Computed values

crystal	space group	theory	remark	result
Al2PAs	#115	PBE	-	VRH shear modulus G 44.53 GPa; modulus of elasticity (Hill average) 111.2 GPa; elastic stiffness c11 141.5 GPa; elastic stiffness c12 27.06 GPa; elastic stiffness c13 53.21 GPa
Ru2CoRh	Pmm2	PET-OMat-S (machine-learned potential)	not the ground state	VRH shear modulus G 131.1 GPa; modulus of elasticity (Hill average) 330.9 GPa; Poisson's ratio (Voigt–Reuss–Hill average) 0.262; aggregate compressional wave velocity V_P 5.942 km/s; S-wave velocity of the polycrystalline material 3.375 km/s; θ_D^el 473.5 K
Co2NiCu	R3m	EAM (force field)	-	VRH shear modulus G 67.73 GPa; modulus of elasticity (Hill average) 177.9 GPa; elastic stiffness c11 277.7 GPa; elastic stiffness c12 114.2 GPa; elastic stiffness c13 88.61 GPa; elastic stiffness c33 293.0 GPa
IrNiSi2	#31	SevenNet-0 (machine-learned potential)	doubtful: it relaxed to a cell whose proportions differ from the given one's by over 8%	VRH shear modulus G 44.10 GPa; modulus of elasticity (Hill average) 121.7 GPa; Poisson's ratio (Voigt–Reuss–Hill average) 0.380; aggregate compressional wave velocity V_P 4.886 km/s; S-wave velocity of the polycrystalline material 2.153 km/s; θ_D^el 304.6 K
Ge4STe3	#6	SevenNet-l3i5 (machine-learned potential)	-	VRH shear modulus G 10.57 GPa; modulus of elasticity (Hill average) 27.91 GPa; Poisson's ratio (Voigt–Reuss–Hill average) 0.320; aggregate compressional wave velocity V_P 2.720 km/s; S-wave velocity of the polycrystalline material 1.400 km/s; θ_D^el 155.3 K
PtS2	#164	optB88-vdW	doubtful: it relaxed to a cell whose proportions differ from the given one's by over 8%	VRH shear modulus G 34.77 GPa; modulus of elasticity (Hill average) 84.92 GPa; elastic stiffness c11 194.9 GPa; elastic stiffness c12 58.43 GPa; elastic stiffness c13 27.29 GPa
KAgSnF6	#216	PET-MAD-S 1.6 (machine-learned potential)	-	VRH shear modulus G 9.40 GPa; modulus of elasticity (Hill average) 26.30 GPa; elastic stiffness c11 74.34 GPa; elastic stiffness c12 28.36 GPa; elastic stiffness c44 4.64 GPa; Poisson's ratio (Voigt–Reuss–Hill average) 0.400
CsGeCl3	#160	LDA	-	VRH shear modulus G 15.24 GPa; modulus of elasticity (Hill average) 36.94 GPa; elastic stiffness c11 43.15 GPa; elastic stiffness c12 10.63 GPa; elastic stiffness c13 13.46 GPa
ZrSSe	#156	MACE-MPA-0+D3(BJ) (machine-learned potential)	-	VRH shear modulus G 22.56 GPa; modulus of elasticity (Hill average) 55.79 GPa; elastic stiffness c11 126.9 GPa; elastic stiffness c12 22.86 GPa; elastic stiffness c13 8.15 GPa; elastic stiffness c33 39.23 GPa
CdZnS2	P-4m2	PET-MAD-S 1.6 (machine-learned potential)	-	VRH shear modulus G 22.82 GPa; modulus of elasticity (Hill average) 61.48 GPa; elastic stiffness c11 103.2 GPa; elastic stiffness c12 36.03 GPa; elastic stiffness c13 58.90 GPa; elastic stiffness c33 88.66 GPa
LaYTa2O8	#5	MACE-MPA-0+D3(BJ) (machine-learned potential)	-	VRH shear modulus G 66.66 GPa; modulus of elasticity (Hill average) 173.8 GPa; Poisson's ratio (Voigt–Reuss–Hill average) 0.304; aggregate compressional wave velocity V_P 5.581 km/s; S-wave velocity of the polycrystalline material 2.963 km/s; θ_D^el 418.4 K
InCu3S3	#148	MACE-MPA-0 (machine-learned potential)	-	VRH shear modulus G 23.73 GPa; modulus of elasticity (Hill average) 62.21 GPa; elastic stiffness c11 89.57 GPa; elastic stiffness c12 44.73 GPa; elastic stiffness c13 34.80 GPa; elastic stiffness c33 87.01 GPa
KLaHf2O6	Pmm2	MACE-MPA-0 (machine-learned potential)	-	VRH shear modulus G 78.37 GPa; modulus of elasticity (Hill average) 199.1 GPa; Poisson's ratio (Voigt–Reuss–Hill average) 0.270; aggregate compressional wave velocity V_P 5.793 km/s; S-wave velocity of the polycrystalline material 3.250 km/s; θ_D^el 445.5 K
TaMo4CN4	#187	PET-OMAD-S (machine-learned potential)	-	VRH shear modulus G 161.8 GPa; modulus of elasticity (Hill average) 417.2 GPa; elastic stiffness c11 527.1 GPa; elastic stiffness c12 201.2 GPa; elastic stiffness c13 220.7 GPa; elastic stiffness c33 651.8 GPa
BaS2	C2/c	MACE-MPA-0 (machine-learned potential)	-	VRH shear modulus G 11.72 GPa; modulus of elasticity (Hill average) 31.50 GPa; Poisson's ratio (Voigt–Reuss–Hill average) 0.344; aggregate compressional wave velocity V_P 3.680 km/s; S-wave velocity of the polycrystalline material 1.795 km/s; θ_D^el 191.8 K
Cs2AgGaCl6	#123	PET-OMat-S (machine-learned potential)	-	VRH shear modulus G 10.28 GPa; modulus of elasticity (Hill average) 26.10 GPa; elastic stiffness c11 43.56 GPa; elastic stiffness c12 14.98 GPa; elastic stiffness c13 11.17 GPa; elastic stiffness c33 20.81 GPa